Mn single atom + V_S(top) in free-standing 1T-SnS2 monolayer by rev-vdW-DF2 on r2SCAN+rVV10 geometries (remark: not checked against measurements; a trap on the path costs more to leave; from below, a trap on the path costs more to leave; assumes that the spin changes freely) → through-sheet diffusion barrier from below, starting at the landing site 0.69 eV
surface-bound HCHO on aluminum-terminated RuAl(100) by detailed balance with unit sticking on optB88-vdW//rev-vdW-DF2 (remark: the same calculation in rev-vdW-DF2 missed its lab check on binding energies) → common logarithm of the desorption rate coefficient k_des in s⁻¹ at 200 °C -3.8, common logarithm of the desorption rate coefficient k_des in s⁻¹ at 300 °C -0.3, common logarithm of the desorption rate coefficient k_des in s⁻¹ at 400 °C 2.2
180° domain wall on the (100) plane of Pca2_1 HfO2, with the tetragonal pattern reversed and the polar layers in register, at -3% biaxial strain across the polar axis by r2SCAN+rVV10 → mean Hf bond length in the bulk-like region of a domain 2.117 Å, mean bond length of Hf at the wall 2.126 Å, mean Hf bond length at the transition state for domain-wall motion 2.118 Å
bare Ru(0001), reaction Ta(NMe2)5 → Ta(NMe2)4* + NMe2* (Ta(NMe2)5 = pentakis(dimethylamido)tantalum) at a full inhibitor layer of bis(dimethylamino)dimethylsilane (bound by SiMe2(NMe2)2 → SiC6H17N2* + ½ H2; 1.9 per nm²), less one molecule per cell,, 1.57 nm² cell, gas at 10 Pa by transition-state theory on r2SCAN+rVV10 (remark: not checked against measurements; an unconfirmed saddle; the inhibitors move aside, over an unknown barrier; the product can fall back, so it assumes a further step that takes 1 s; with estimated vibrations) → log10 of the net rate per site in s⁻¹ at 150 °C, ignoring competing reactions -3.0, log10 of the net rate per site in s⁻¹ at 250 °C, ignoring competing reactions -5.7, log10 of the net rate per site in s⁻¹ at 350 °C, ignoring competing reactions -7.8
Ti in place of one Si atom in the top plane of the Si-terminated MnP-type RhSi(011) surface, axes b < a < c by rev-vdW-DF2 → perpendicular height of titanium measured from the outermost atoms of the clean surface 0.40 Å, Ti offset from the lattice site 0.41 Å, d_min(Ti–Rh) 2.49 Å, d_min(Ti–Si) 2.73 Å, net charge on titanium (Bader partitioning) 1.21 e, largest shift in a host atom's position 0.15 Å
wurtzite AlN (P63mc), Cd on Al's site, net spin 1 μB at charge 0 and 0 μB at charge -1 by r2SCAN meta-GGA (remark: such energies were too low in their lab check) → vertical photoluminescence energy for electron capture at charge 0 3.77 eV, E_opt (vertical), electron photoionization to the conduction band from charge -1 4.68 eV, vertical optical emission energy, defect to valence band, charge -1 before capture 0.22 eV, vertical photoionization energy for hole emission from charge state 0 1.13 eV
adsorbate-free TiN(100) paired with non-crystalline SiO2 bearing 4.1 OH per square nanometre, initial uptake of MoOF4 after the inhibitor bis(dimethylamino)dimethylsilane (100 Pa; a full layer wherever it stays), precursor pressure of 10 Pa by transition-state theory on rev-vdW-DF2//r2SCAN+rVV10 (no better than guessing on published processes) (remark: this method missed its lab check on sticking probabilities; first steps on ideal surfaces, not a film's selectivity; one patch of a glass that a learned potential made; the slab has a lower form; this approach missed its lab check on selectivity) → log₁₀(r(TiN(100))/r(SiO2)), T = 250 °C 8.8
protonolysis reaction NbCl5 + HN(CH3)2 → Nb(N(CH3)2)Cl4 + HCl in the gas phase by ωB97X-D3(BJ) → entropy of reaction at 298 K and 1 bar -7.4 J/(mol K), zero-point energy correction to the reaction enthalpy -12.8 kJ/mol
a free-standing (110) film of 4 cation layers cut from rutile (P42/mnm) TiO2, 2×1 cell, with 2 × (O added as a peroxide) on each face per 38 Å² cell by r2SCAN on r2SCAN+rVV10 geometries (remark: not checked against measurements) → γ_surf (mean of both faces, relative to the crystal and free O2 at 0 K) 1.45 J/m^2, ΔE per O added as peroxide (from bare film + O2, ΔE < 0 favourable) 1.016 eV, magnitude of the vacuum-level offset between the two faces 0.00 eV
(101)-oriented SiO2 in the alpha-cristobalite phase with 4.9 surface F atoms per nm², etch step (*O)3SiF + Cl(g) → (*O)2SiClF + *O• (Cl• breaking the Si-O back bond, from the Si side), A_cell = 1.63 nm² by transition-state theory on HSE06-D3(BJ)//r2SCAN+rVV10 with a CCSD(T) cluster correction (remark: this method missed its lab check on barriers; a lower path may exist; semilocal DFT tends to lower or remove radicals' barriers; without the halogen atom's spin-orbit coupling) → log10 of the elementary-step rate per free surface site in s⁻¹ from the gas at p = 1 Torr and T = 25 °C -27.4, log10 of the elementary-step rate per free surface site in s⁻¹ from the gas at p = 1 Torr and T = 250 °C -13.7, log10 of the elementary-step rate per free surface site in s⁻¹ from the gas at p = 1 Torr and T = 600 °C -6.4
near-interfacial V_O in an amorphous HfO2/InGaZnO4 bilayer, both layers amorphous, 1.5 Å into the amorphous HfO2 from interface 2, total charge +2, reaction: among the atoms of H in the O vacancy + H on a nearby anion, a step that breaks Hf-O, Hf-O, Hf-O and O-H and forms Hf-O, Hf-O and O-H by HISS (remark: one path at one site in one model; a more direct path may be much lower; not checked against measurements) → ETS − EIS 1.62 eV, reverse barrier 1.63 eV
TiN(111), with a full layer of O in the places of the next N, and H on one O in three, Hf(NO3)4 adsorbed, 0.93 nm² cell, gas at 10 Pa by transition-state theory on optB88-vdW//r2SCAN+rVV10 (remark: not checked against measurements; includes a rearrangement of the surface) → log10 of the equilibrium site occupancy (fraction of sites) by the intact molecule at 250 °C, neglecting reactions 0.0
cadmium telluride (F-43m), substitutional Br on the Te site at the (111) intrinsic stacking fault, defect charge of +1 by HSE06 on r2SCAN geometries (remark: not checked against measurements) → dopant segregation energy at the site closest to the fault plane, taken from the side of the polar fault with the lower dopant energy, negative values meaning segregation is favored -0.004 eV, minimum segregation energy over sites near the planar fault, for the side of the polar fault on which the defect has the lower energy, negative if bound to the fault -0.009 eV
(2×1) Si(100) with H on every dimer atom, one each, etch step H(g) → H (on its neighbour Ge), with the surface's Si-Ge parted (the first reaction of H• near the Si-Ge back bond of (*Ge)2(*GeH)SiH; Ge in place of three of the site's Si neighbours), 1.18 nm² slab cell by r2SCAN+rVV10 (remark: not checked against measurements) → product energy with respect to the separated reactants -0.88 eV
loss of the cyclo-CCHCHCHCH ligand from Mo(cyclo-CCHCHCHCH)(CO)2(NO)* to the Mo(111) surface, leaving Mo(CO)2(NO)* by harmonic transition-state theory on r2SCAN+rVV10//rev-vdW-DF2 (remark: the same calculation in rev-vdW-DF2 missed its lab check on barriers; the barrier may be far too high, as the path may not begin at the reactant's lowest pose; no saddle was found on the path) → lg(k_fwd/s⁻¹) at 200 °C 10.6, lg(k_fwd/s⁻¹) at 300 °C 11.4, lg(k_fwd/s⁻¹) at 400 °C 12.0, log10 of the reverse rate coefficient in s⁻¹ per surface site at 300 °C, for unit coverages of the reacting species 2.5
adsorbate-free Ir (111) facet, C atom (in C2H6Si; bonded to 3 H and Si; one of 2 alike) of the adsorbed product of the step SiMe3* → SiMe2* + Me* (earlier: SiMe3(NMe2) dissociates at its bond to NMe2), at a coverage of 0.98/nm² by PBEsol ΔSCF on r2SCAN+rVV10 geometries (remark: its lab check passed, but had no case like this; the product may have lower forms) → C 1s XPS peak position on a Fermi-referenced binding-energy scale calibrated with one measured line 283.43 eV